According to DFT-PBEsol, ZnAsS (Pnma) has a computed electronic band gap of 0.0 eV. At the HSE06@PBE level, an isolated sheet of SnPtS$_{2}$Se$_{2}$ (P2/m) (2-layer-thick film) shows an ionization energy of 6.4 eV.